Calculated properties

monoclinic Ba<sub>2</sub>GeTe<sub>2</sub>Se<sub>2</sub> (P2<sub>1</sub>/m)
functional: HSE06
minimum direct CB1–CB2 splitting near the CBM (HSE06, up to 5 eV): 0.31 eV

Be2Ge2AsP3 (C2)
functional: HSE06
minimum direct CB1–CB2 splitting near the CBM (HSE06, up to 5 eV): 0.02 eV

monoclinic Be<sub>2</sub>Si<sub>2</sub>AsP<sub>3</sub> (C2)
functional: HSE06
minimum direct CB1–CB2 splitting near the CBM (HSE06, up to 5 eV): 0.22 eV

orthorhombic SrGeSe<sub>2</sub> (Pmc2<sub>1</sub>)
functional: HSE06
minimum direct CB1–CB2 splitting near the CBM (HSE06, up to 5 eV): 0.42 eV